First-principles data

r2SCAN+rVV10 predicts that trigonal SrY₂Se₃ in P-3m1, #164 has a volume-normalised absorption cross-section of a small spherical particle in water over 400–700 nm of 33 μm²/μm³ and a volume-normalised absorption cross-section of a small spherical particle in water over 700–1350 nm of 14 μm²/μm³.

DFT (r2SCAN) gives orthorhombic YZrSi₂ in Pmc2₁, #26 a volume-normalised absorption cross-section of a small spherical particle in water over 400–700 nm of 13 μm²/μm³ and a volume-normalised absorption cross-section of a small spherical particle in water over 700–1350 nm of 5.6 μm²/μm³.

DFT (r2SCAN) predicts that TaRh5Ga4 in P4/mmm has a volume-normalised absorption cross-section of a small spherical particle in water over 400–700 nm of 15 μm²/μm³ and a volume-normalised absorption cross-section of a small spherical particle in water over 700–1350 nm of 5.2 μm²/μm³.

DFT (r2SCAN) gives tetragonal Mg₂TaRh₅B₂ in P4/mbm, #127 a volume-normalised absorption cross-section of a small spherical particle in water over 400–700 nm of 12 μm²/μm³ and a volume-normalised absorption cross-section of a small spherical particle in water over 700–1350 nm of 6.3 μm²/μm³.